Computed values

compound & symmetry & system & method & remark & result \\
\hline
nickel indium antimonide (Ni3In2Sb2) & C2/m & (0 0 1) surface plane, 10.3 Å thick layer & WC & - & density of states within about 0.2 eV of the Fermi energy 0.647 states/eV per atom \\
TaGeC2 & P63mc & (10-10) surface, 5.6 Å film & DFT-LDA & - & density of states within about 0.2 eV of the Fermi energy 0.247 states/eV per atom \\
ScSbSeTe2 & R3m & two-dimensional (2D) nanosheet, thickness of 3 layers & vdW-DF-C09 & doubtful & density of states within about 0.2 eV of the Fermi energy 0.225 states/eV per atom \\
VTaC2 & - & (11-20) film, about 9 Å thick ({110} on the underlying cubic axes), with W for the outermost V & DFT (PBEsol) & - & density of states within about 0.2 eV of the Fermi energy 0.449 states/eV per atom \\
Ga2NP & P3m1 & - & PBEsol+D3(BJ) & - & density of states within about 0.2 eV of the Fermi energy 0.080 states/eV per atom \\
L12 Rh3Hf & - & - & optB86b-vdW & - & density of states within about 0.2 eV of the Fermi energy 0.900 states/eV per atom; avg. Fermi velocity v_F 4.239 10⁵ m/s \\
cobalt nickel silicide (CoNiSi4) & P4/mmm & (1 0 1) surface plane, 9.2 Å thick layer & BLYP & - & density of states within about 0.2 eV of the Fermi energy 0.220 states/eV per atom \\
RuIr intermetallic & R-3m & (11-20) surface plane, 6.7 Å thick layer & rev-vdW-DF2 & - & density of states within about 0.2 eV of the Fermi energy 1.334 states/eV per atom \\
strontium chromium nitride (Sr3CrN3) & P63/m & (0001) surface plane, 13.1 Å thick layer & DFT (PBEsol) & doubtful & density of states within about 0.2 eV of the Fermi energy 0.226 states/eV per atom \\
3R-NbSe2 & - & - & PBE+D3(BJ) & - & density of states within about 0.2 eV of the Fermi energy 0.865 states/eV per atom; avg. Fermi velocity v_F 2.631 10⁵ m/s \\
titanium niobium carbide (TiNbC2) & R-3m & - & DFT (PBE) & - & density of states within about 0.2 eV of the Fermi energy 0.319 states/eV per atom; avg. Fermi velocity v_F 6.087 10⁵ m/s \\
α-Zr & P63/mmc & - & RPBE & - & density of states within about 0.2 eV of the Fermi energy 1.015 states/eV per atom \\
GeSi4C(0 1 0) surface & Imm2 & 3.6 Å thick layer & DFT (PBE) & - & density of states within about 0.2 eV of the Fermi energy 0.366 states/eV per atom \\
TiSi2-type TiGe2(1 0 0) surface & - & 7.4 Å thick layer & DFT (PBE) & - & density of states within about 0.2 eV of the Fermi energy 0.808 states/eV per atom \\
fcc Pd & - & - & DFT (PBE) & - & density of states within about 0.2 eV of the Fermi energy 2.256 states/eV per atom; avg. Fermi velocity v_F 2.797 10⁵ m/s \\
tantalum lead sulfide (TaPbS2) & P63/mmc & (11-20) surface plane, 5.1 Å thick layer & DFT (PBEsol) & doubtful & density of states within about 0.2 eV of the Fermi energy 0.454 states/eV per atom \\
CoPtGeSi(1 1 0) surface & P4mm & 4.6 Å thick layer & vdW-DF-C09 & - & density of states within about 0.2 eV of the Fermi energy 0.835 states/eV per atom \\
CeNi2GaAs & I4mm & - & DFT (PBE) & doubtful & density of states within about 0.2 eV of the Fermi energy 1.324 states/eV per atom \\
LaRuSi3 & I4mm & (100) surface, 6.4 Å film & DFT (PBE) & - & density of states within about 0.2 eV of the Fermi energy 0.517 states/eV per atom \\
Cu6Zn intermetallic & R-3m & - & WC & - & density of states within about 0.2 eV of the Fermi energy 0.274 states/eV per atom \\
GaSnTe2 & P4/mmm & (110) surface, 15.2 Å film & DFT (r2SCAN) & - & density of states within about 0.2 eV of the Fermi energy 0.455 states/eV per atom \\
FeB-type HfSi(1 0 0) surface & - & 13.7 Å thick layer & DFT (r2SCAN) & - & density of states within about 0.2 eV of the Fermi energy 0.436 states/eV per atom \\
YCI & C2/m & two-dimensional (2D) nanosheet, 1L nanosheet & r²SCAN+D3(BJ) & - & density of states within about 0.2 eV of the Fermi energy 0.314 states/eV per atom \\
TiTaGe2Si2 & F222 & (110) surface, 8.5 Å film & DFT (PBEsol) & - & density of states within about 0.2 eV of the Fermi energy 0.620 states/eV per atom \\